{"compound": "gas-phase dissociative electron attachment e⁻ + SiMe(OMe)3 → SiMe(OMe)2 + OCH3⁻", "method": "ωB97M-V//ωB97X-D3(BJ)", "remark": "not checked against measurements", "thermochemical threshold energy at 0 K [eV]": 3.82}
{"compound": "the gas-phase dissociative electron attachment e⁻ + TaF5(PH3) → TaF5⁻ + PH3", "method": "PBE0-D3(BJ)//ωB97X-D3(BJ)", "remark": "not checked against measurements", "thermochemical threshold energy at 0 K [eV]": -0.53}